Q: What does PET-MAD (a learned potential) give for O$_{2}$ on a Pd monolayer on Pt(111) with 3/8 ML of preadsorbed O away from the pair?
A: The dissociation barrier of O$_{2}$ is 0.00 eV and the dissociative adsorption energy of O$_{2}$ is -2.55 eV.

Q: What does PET-MAD (a learned potential) give for the Ru(10$\bar{1}$1) GB with O_Ru at the compressed site?
A: The ΔE$_{seg}$ per defect is -1.16 eV, the grain-boundary energy γ$_{GB}$ is -1.01 J/m² and the excess volume is 0.687 Å.

Q: What does r²SCAN give for As for Si in plane 2 (site 4, with 1 Ti and 4 Si as neighbours) at a contact of amorphous Ti0.50Si0.50 on Si, sample 15?
A: The change in volume relative to the undoped structure is 3.68 Å^3, the residual energy (dopant removed) is 0.0010 eV and the unrecovered volume change after removing the dopant (magnitude) is 0.34 Å^3.

Task: estimate the CCSD(T) at the basis limit result for GeHF insertion into H$_{3}$Si-NH$_{2}$.
Answer: prereactive complex binding energy 72.75 kJ/mol, barrier to insertion 39.15 kJ/mol and reaction energy E$_{rxn}$ -85.71 kJ/mol